DFT results

Within GGA-PBEsol, rock-salt zirconium mononitride (under an applied pressure of 2.5 GPa) is found to have a unit cell dimension a of 4.540 Å, a crystallographic density D_x of 7.471 g/cm³, an average nearest-neighbour interatomic distance of 2.270 Å, a shortest Zr–X distance (X in the first shell) of 2.270 Å, a distance from zirconium to the furthest atom in its first coordination sphere of 2.270 Å and a relative volume change of -0.908 %. In the lab, ZrN (NaCl type, Fm-3m) at ambient pressure shows a density of 7.349 g/cm³ (X-ray density). In the lab, ZrN (fcc, Fm-3m) at ambient pressure shows a = 4.577 Å.